Task: estimate the LAK + Boltzmann transport with a constant mean free path result for SnSc₃C (#221) (after r2SCAN structural relaxation) (remark: not checked against measurements).
Answer: Δρ⊥/ρ0 (orbital, averaged over three axes, Bλ = 100 T·nm) 0.20 %, Δρ⊥/ρ0 (orbital, averaged over three axes, Bλ = 1000 T·nm) 13 %, ordinary (orbital) longitudinal magnetoresistance averaged over three axes at a field–mean-free-path product of 100 T nm 0.042 % and ordinary (orbital) longitudinal magnetoresistance averaged over three axes at a field–mean-free-path product of 1000 T nm 1.7 %

Task: estimate the r2SCAN + Boltzmann transport with a constant mean free path result for IrMo₂B₂ (#58) (r2SCAN-optimized geometry with lattice parameters c < a < b) (remark: not checked against measurements).
Answer: Δρ⊥/ρ0 (orbital, averaged over three axes, Bλ = 100 T·nm) 2.8 %, Δρ⊥/ρ0 (orbital, averaged over three axes, Bλ = 1000 T·nm) 54 %, ordinary (orbital) longitudinal magnetoresistance averaged over three axes at a field–mean-free-path product of 100 T nm 1.1 % and ordinary (orbital) longitudinal magnetoresistance averaged over three axes at a field–mean-free-path product of 1000 T nm 19 %

Task: estimate the r2SCAN with spin–orbit coupling + Boltzmann transport with a constant mean free path result for NiYC₂ (#38) (r2SCAN-relaxed structure, a < b < c) (remark: not checked against measurements; the lattice has imaginary phonons at 295 K in one or more functionals).
Answer: Δρ⊥/ρ0 (orbital, averaged over three axes, Bλ = 100 T·nm) 0.48 %, Δρ⊥/ρ0 (orbital, averaged over three axes, Bλ = 1000 T·nm) 22 %, ordinary (orbital) longitudinal magnetoresistance averaged over three axes at a field–mean-free-path product of 100 T nm 0.19 % and ordinary (orbital) longitudinal magnetoresistance averaged over three axes at a field–mean-free-path product of 1000 T nm 11 %

Task: estimate the r2SCAN + Boltzmann transport with a constant mean free path result for rock-salt LuS (after r2SCAN structural relaxation) (remark: not checked against measurements).
Answer: Δρ⊥/ρ0 (orbital, averaged over three axes, Bλ = 100 T·nm) 0.56 %, Δρ⊥/ρ0 (orbital, averaged over three axes, Bλ = 1000 T·nm) 10 %, ordinary (orbital) longitudinal magnetoresistance averaged over three axes at a field–mean-free-path product of 100 T nm 0.26 % and ordinary (orbital) longitudinal magnetoresistance averaged over three axes at a field–mean-free-path product of 1000 T nm 2.3 %

Q: What does r2SCAN with spin–orbit coupling + Boltzmann transport with a constant mean free path give for Hg₁₉Cs₅ (#87) (after r2SCAN structural relaxation) (remark: not checked against measurements)?
A: The Δρ⊥/ρ0 (orbital, averaged over three axes, Bλ = 100 T·nm) is 5.0 %, the Δρ⊥/ρ0 (orbital, averaged over three axes, Bλ = 1000 T·nm) is 87 %, the ordinary (orbital) longitudinal magnetoresistance averaged over three axes at a field–mean-free-path product of 100 T nm is 2.0 % and the ordinary (orbital) longitudinal magnetoresistance averaged over three axes at a field–mean-free-path product of 1000 T nm is 27 %.

Q: What does r2SCAN + Boltzmann transport with a constant mean free path give for Pt₂Mo₃N (#213) (after r2SCAN structural relaxation) (remark: not checked against measurements)?
A: The Δρ⊥/ρ0 (orbital, averaged over three axes, Bλ = 100 T·nm) is 3.8 %, the Δρ⊥/ρ0 (orbital, averaged over three axes, Bλ = 1000 T·nm) is 110 %, the ordinary (orbital) longitudinal magnetoresistance averaged over three axes at a field–mean-free-path product of 100 T nm is 1.1 % and the ordinary (orbital) longitudinal magnetoresistance averaged over three axes at a field–mean-free-path product of 1000 T nm is 16 %.

Task: estimate the PBEsol + Boltzmann transport with a constant mean free path result for InMg₃ (#194) (after r2SCAN structural relaxation) (remark: not checked against measurements).
Answer: Δρ⊥/ρ0 (orbital, averaged over three axes, Bλ = 100 T·nm) 5.1 %, Δρ⊥/ρ0 (orbital, averaged over three axes, Bλ = 1000 T·nm) 85 %, ordinary (orbital) longitudinal magnetoresistance averaged over three axes at a field–mean-free-path product of 100 T nm 2.7 % and ordinary (orbital) longitudinal magnetoresistance averaged over three axes at a field–mean-free-path product of 1000 T nm 33 %

Task: estimate the r2SCAN with spin–orbit coupling + Boltzmann transport with a constant mean free path result for Zn₃Lu (#62) (structure optimized with r2SCAN, axes chosen so that c > a > b) (remark: not checked against measurements).
Answer: Δρ⊥/ρ0 (orbital, averaged over three axes, Bλ = 100 T·nm) 4.5 %, Δρ⊥/ρ0 (orbital, averaged over three axes, Bλ = 1000 T·nm) 77 %, ordinary (orbital) longitudinal magnetoresistance averaged over three axes at a field–mean-free-path product of 100 T nm 0.82 % and ordinary (orbital) longitudinal magnetoresistance averaged over three axes at a field–mean-free-path product of 1000 T nm 11 %

Task: estimate the r2SCAN + Boltzmann transport with a constant mean free path result for OsW₂B₂ (#58) (r2SCAN-optimized geometry with lattice parameters c < a < b) (remark: not checked against measurements).
Answer: Δρ⊥/ρ0 (orbital, averaged over three axes, Bλ = 100 T·nm) 4.0 %, Δρ⊥/ρ0 (orbital, averaged over three axes, Bλ = 1000 T·nm) 74 %, ordinary (orbital) longitudinal magnetoresistance averaged over three axes at a field–mean-free-path product of 100 T nm 2.3 % and ordinary (orbital) longitudinal magnetoresistance averaged over three axes at a field–mean-free-path product of 1000 T nm 31 %

Q: What does r2SCAN + Boltzmann transport with a constant mean free path give for ZrGe₂ (#63) (r2SCAN-optimized geometry with lattice parameters c < a < b) (remark: not checked against measurements)?
A: The Δρ⊥/ρ0 (orbital, averaged over three axes, Bλ = 100 T·nm) is 3.0 %, the Δρ⊥/ρ0 (orbital, averaged over three axes, Bλ = 1000 T·nm) is 74 %, the ordinary (orbital) longitudinal magnetoresistance averaged over three axes at a field–mean-free-path product of 100 T nm is 1.7 % and the ordinary (orbital) longitudinal magnetoresistance averaged over three axes at a field–mean-free-path product of 1000 T nm is 38 %.

Q: What does HSE06 + Boltzmann transport with a constant mean free path give for Pd₂LuSi₂ (#139) (after r2SCAN structural relaxation) (remark: not checked against measurements)?
A: The Δρ⊥/ρ0 (orbital, averaged over three axes, Bλ = 100 T·nm) is 0.69 %, the Δρ⊥/ρ0 (orbital, averaged over three axes, Bλ = 1000 T·nm) is 25 %, the ordinary (orbital) longitudinal magnetoresistance averaged over three axes at a field–mean-free-path product of 100 T nm is 0.34 % and the ordinary (orbital) longitudinal magnetoresistance averaged over three axes at a field–mean-free-path product of 1000 T nm is 13 %.

Task: estimate the r2SCAN with spin–orbit coupling + Boltzmann transport with a constant mean free path result for PdLaSb₂ (#129) (after r2SCAN structural relaxation) (remark: not checked against measurements; without dispersion, so weakly bound layers or chains may lie too far apart).
Answer: Δρ⊥/ρ0 (orbital, averaged over three axes, Bλ = 100 T·nm) 3.1 %, Δρ⊥/ρ0 (orbital, averaged over three axes, Bλ = 1000 T·nm) 73 %, ordinary (orbital) longitudinal magnetoresistance averaged over three axes at a field–mean-free-path product of 100 T nm 1.2 % and ordinary (orbital) longitudinal magnetoresistance averaged over three axes at a field–mean-free-path product of 1000 T nm 17 %

Q: What does r2SCAN + Boltzmann transport with a constant mean free path give for CaPtSi (P213) (r2SCAN structure) (remark: not checked against measurements)?
A: The Δρ⊥/ρ0 (orbital, averaged over three axes, Bλ = 100 T·nm) is 0.86 %, the Δρ⊥/ρ0 (orbital, averaged over three axes, Bλ = 1000 T·nm) is 39 %, the ordinary (orbital) longitudinal magnetoresistance averaged over three axes at a field–mean-free-path product of 100 T nm is 0.38 % and the ordinary (orbital) longitudinal magnetoresistance averaged over three axes at a field–mean-free-path product of 1000 T nm is 7.6 %.

Q: What does r2SCAN + Boltzmann transport with a constant mean free path give for Sn₄Sr (#63) (r2SCAN-relaxed structure, a < c < b) (remark: not checked against measurements)?
A: The Δρ⊥/ρ0 (orbital, averaged over three axes, Bλ = 100 T·nm) is 6.3 %, the Δρ⊥/ρ0 (orbital, averaged over three axes, Bλ = 1000 T·nm) is 130 %, the ordinary (orbital) longitudinal magnetoresistance averaged over three axes at a field–mean-free-path product of 100 T nm is 3.0 % and the ordinary (orbital) longitudinal magnetoresistance averaged over three axes at a field–mean-free-path product of 1000 T nm is 46 %.

Q: What does PBEsol + Boltzmann transport with a constant mean free path give for CaPt2 (P63/mmc) (r2SCAN structure) (remark: not checked against measurements)?
A: The Δρ⊥/ρ0 (orbital, averaged over three axes, Bλ = 100 T·nm) is 2.8 %, the Δρ⊥/ρ0 (orbital, averaged over three axes, Bλ = 1000 T·nm) is 78 %, the ordinary (orbital) longitudinal magnetoresistance averaged over three axes at a field–mean-free-path product of 100 T nm is 1.3 % and the ordinary (orbital) longitudinal magnetoresistance averaged over three axes at a field–mean-free-path product of 1000 T nm is 19 %.

Q: What does r2SCAN with spin–orbit coupling + Boltzmann transport with a constant mean free path give for CsC8 (P6/mmm) (r2SCAN structure) (remark: not checked against measurements)?
A: The Δρ⊥/ρ0 (orbital, averaged over three axes, Bλ = 100 T·nm) is 0.65 %, the Δρ⊥/ρ0 (orbital, averaged over three axes, Bλ = 1000 T·nm) is 28 %, the ordinary (orbital) longitudinal magnetoresistance averaged over three axes at a field–mean-free-path product of 100 T nm is 0.50 % and the ordinary (orbital) longitudinal magnetoresistance averaged over three axes at a field–mean-free-path product of 1000 T nm is 14 %.

Task: estimate the PBEsol + Boltzmann transport with a constant mean free path result for CdNi₃N (#221) (after r2SCAN structural relaxation) (remark: not checked against measurements).
Answer: Δρ⊥/ρ0 (orbital, averaged over three axes, Bλ = 100 T·nm) 1.0 %, Δρ⊥/ρ0 (orbital, averaged over three axes, Bλ = 1000 T·nm) 29 %, ordinary (orbital) longitudinal magnetoresistance averaged over three axes at a field–mean-free-path product of 100 T nm 0.39 % and ordinary (orbital) longitudinal magnetoresistance averaged over three axes at a field–mean-free-path product of 1000 T nm 6.6 %

Task: estimate the HSE06 + Boltzmann transport with a constant mean free path result for β-AgMgSb (after r2SCAN structural relaxation) (remark: not checked against measurements).
Answer: Δρ⊥/ρ0 (orbital, averaged over three axes, Bλ = 100 T·nm) 1.8 %, Δρ⊥/ρ0 (orbital, averaged over three axes, Bλ = 1000 T·nm) 85 %, ordinary (orbital) longitudinal magnetoresistance averaged over three axes at a field–mean-free-path product of 100 T nm 0.22 % and ordinary (orbital) longitudinal magnetoresistance averaged over three axes at a field–mean-free-path product of 1000 T nm 4.1 %

Q: What does r2SCAN with spin–orbit coupling + Boltzmann transport with a constant mean free path give for Cu₂SrAs₂ (#139) (after r2SCAN structural relaxation) (remark: not checked against measurements)?
A: The Δρ⊥/ρ0 (orbital, averaged over three axes, Bλ = 100 T·nm) is 0.92 %, the Δρ⊥/ρ0 (orbital, averaged over three axes, Bλ = 1000 T·nm) is 30 %, the ordinary (orbital) longitudinal magnetoresistance averaged over three axes at a field–mean-free-path product of 100 T nm is 0.25 % and the ordinary (orbital) longitudinal magnetoresistance averaged over three axes at a field–mean-free-path product of 1000 T nm is 7.4 %.

Q: What does r2SCAN + Boltzmann transport with a constant mean free path give for RhYB₄ (#55) (r2SCAN-optimized geometry with lattice parameters c < a < b) (remark: not checked against measurements)?
A: The Δρ⊥/ρ0 (orbital, averaged over three axes, Bλ = 100 T·nm) is 1.5 %, the Δρ⊥/ρ0 (orbital, averaged over three axes, Bλ = 1000 T·nm) is 62 %, the ordinary (orbital) longitudinal magnetoresistance averaged over three axes at a field–mean-free-path product of 100 T nm is 0.58 % and the ordinary (orbital) longitudinal magnetoresistance averaged over three axes at a field–mean-free-path product of 1000 T nm is 12 %.

Q: What does r2SCAN + Boltzmann transport with a constant mean free path give for Sr2Cu6P5 (I4/mmm) (r2SCAN structure) (remark: not checked against measurements)?
A: The Δρ⊥/ρ0 (orbital, averaged over three axes, Bλ = 100 T·nm) is 4.0 %, the Δρ⊥/ρ0 (orbital, averaged over three axes, Bλ = 1000 T·nm) is 87 %, the ordinary (orbital) longitudinal magnetoresistance averaged over three axes at a field–mean-free-path product of 100 T nm is 0.93 % and the ordinary (orbital) longitudinal magnetoresistance averaged over three axes at a field–mean-free-path product of 1000 T nm is 14 %.

Task: estimate the PBEsol + Boltzmann transport with a constant mean free path result for NiNbSi (#62) (structure optimized with r2SCAN, axes chosen so that c > a > b) (remark: not checked against measurements).
Answer: Δρ⊥/ρ0 (orbital, averaged over three axes, Bλ = 100 T·nm) 2.4 %, Δρ⊥/ρ0 (orbital, averaged over three axes, Bλ = 1000 T·nm) 52 %, ordinary (orbital) longitudinal magnetoresistance averaged over three axes at a field–mean-free-path product of 100 T nm 1.4 % and ordinary (orbital) longitudinal magnetoresistance averaged over three axes at a field–mean-free-path product of 1000 T nm 26 %

Task: estimate the HSE06 + Boltzmann transport with a constant mean free path result for In₁₁Ni₆La₅ (#65) (r2SCAN-optimized geometry with lattice parameters c < a < b) (remark: not checked against measurements).
Answer: Δρ⊥/ρ0 (orbital, averaged over three axes, Bλ = 100 T·nm) 3.6 %, Δρ⊥/ρ0 (orbital, averaged over three axes, Bλ = 1000 T·nm) 80 %, ordinary (orbital) longitudinal magnetoresistance averaged over three axes at a field–mean-free-path product of 100 T nm 1.5 % and ordinary (orbital) longitudinal magnetoresistance averaged over three axes at a field–mean-free-path product of 1000 T nm 28 %

Task: estimate the LAK + Boltzmann transport with a constant mean free path result for D0a Ni₃Nb (r2SCAN-relaxed structure, a < c < b) (remark: not checked against measurements).
Answer: Δρ⊥/ρ0 (orbital, averaged over three axes, Bλ = 100 T·nm) 0.99 %, Δρ⊥/ρ0 (orbital, averaged over three axes, Bλ = 1000 T·nm) 32 %, ordinary (orbital) longitudinal magnetoresistance averaged over three axes at a field–mean-free-path product of 100 T nm 0.42 % and ordinary (orbital) longitudinal magnetoresistance averaged over three axes at a field–mean-free-path product of 1000 T nm 11 %